Simulation summary

gas-phase dissociative electron attachment e⁻ + GaMe(iBu) → GaMe + iBu⁻
functional: B2GP-PLYP-D3(BJ)//ωB97X-D3(BJ)
remark: not checked against measurements
thermochemical threshold energy at 0 K: 1.31 eV

amorphous In-Ga-Zn-O (In:Ga:Zn = 1:1:2), O atom (bonded to 2 Ga and 1 Zn; 3.51 Å from the defect) at interstitial H (charge -1; as H on metal; nearest metals Zn at 1.8 Å, In at 1.9 Å, Zn at 2.9 Å, Ga at 3.0 Å and Zn at 3.2 Å)
functional: HSE06 on r²SCAN geometries
remark: such values missed their lab check; a learned potential made the glass; usually not the lowest form at this charge
quadrupole coupling C_Q of ¹⁷O: 4.12 MHz